Computed values

O interstitial in the interfacial region of Al$_{2}$O$_{3}$ on As-terminated (001) In$_{0.5}$Ga$_{0.5}$As (3.1 Å into the In0.5Ga0.5As from interface 1, the upper As-terminated (001) face of In0.5Ga0.5As against Al2O3, bonded to 1 As + 1 Ga at charge 0, bonded to 1 Al + 1 Ga at charge -2) was studied in HSE06 (remark: one site in one model; a metastable level; not converged with the cell's size; its depth differs with its charge; this method missed its lab check), where its thermodynamic charge-state transition energy (-1/-2) from the valence band top of In$_{0.5}$Ga$_{0.5}$As equals 0.47 eV, its thermodynamic transition level (-1/-2), energy below the conduction band edge of In$_{0.5}$Ga$_{0.5}$As equals 0.05 eV, its E$_{t}$ − E$_{v}$ (-1/-2), a-Al$_{2}$O$_{3}$ equals 4.54 eV and its E$_{CBM}$(a-Al$_{2}$O$_{3}$) − ε(-1/-2) equals 0.90 eV.
Within HSE06, Ga_As near the pseudomorphic In$_{0.5}$Ga$_{0.5}$As/InP(001) heterointerface (In$_{0.5}$Ga$_{0.5}$As side of interface 1, d = 3.8 Å, NN = 2 Ga + 2 In) (remark: one site in one model; one charge is only metastable; this method missed its lab check) is found to have a thermodynamic charge-state transition energy (+2/+1) from the valence band top of In$_{0.5}$Ga$_{0.5}$As of -0.28 eV, a thermodynamic transition level (+2/+1), energy below the conduction band edge of In$_{0.5}$Ga$_{0.5}$As of 0.79 eV, a thermodynamic charge-state transition energy (+2/+1) from the valence band top of InP of 0.19 eV, a thermodynamic transition level (+2/+1), energy below the conduction band edge of InP of 1.14 eV, a thermodynamic charge-state transition energy (+1/0) from the valence band top of In$_{0.5}$Ga$_{0.5}$As of -0.04 eV and a thermodynamic transition level (+1/0), energy below the conduction band edge of In$_{0.5}$Ga$_{0.5}$As of 0.56 eV.